crystal	case	functional	remark	result
H/Si(110) at a coverage of one H on every top-layer Si atom	etch step (*Si)(*SiH)2SiH + CF2(g) → (*Si)(*SiH)SiH-CF2-*SiH (CF2 inserting into the Si-Si chain bond), 1.25 nm² surface cell	transition-state theory on RPBE//r2SCAN+rVV10	r2SCAN+rVV10 missed its lab check on barriers	log10 of the rate of crossing the barrier in s⁻¹ (from the gas at 1 Torr, per free site, 25 °C) -11.5; log10 of the rate of crossing the barrier in s⁻¹ (from the gas at 1 Torr, per free site, 250 °C) -6.0; log10 of the rate of crossing the barrier in s⁻¹ (from the gas at 1 Torr, per free site, 600 °C) -3.0
amorphous SiO2 surface bearing 4.1 OH per square nanometer	etch step (*O)2SiF2 + COF2(g) → (*O)SiF3 + *OCOF (COF2 breaking the Si-O back bond; once the site has reacted with 1 HF), at the Si atom initially bonded to two F (1.57, 1.58 Å) and two O (1.59, 1.61 Å), 1.61 Å bond cleaved, 1.45 nm² surface cell	transition-state theory on rev-vdW-DF2//r2SCAN+rVV10	r2SCAN+rVV10 missed its lab check on barriers; one patch of a glass that a learned potential made; one site of one small amorphous model; the surface is metastable, as it has a lower form	log10 of the rate of crossing the barrier in s⁻¹ (from the gas at 1 Torr, per free site, 25 °C) -21.9; log10 of the rate of crossing the barrier in s⁻¹ (from the gas at 1 Torr, per free site, 250 °C) -12.4; log10 of the rate of crossing the barrier in s⁻¹ (from the gas at 1 Torr, per free site, 600 °C) -7.1; log10 of the rate constant of crossing the barrier in s⁻¹ (from the adsorbed state, 25 °C) -18.8; log10 of the rate constant of crossing the barrier in s⁻¹ (from the adsorbed state, 250 °C) -6.0; log10 of the rate constant of crossing the barrier in s⁻¹ (from the adsorbed state, 600 °C) 0.8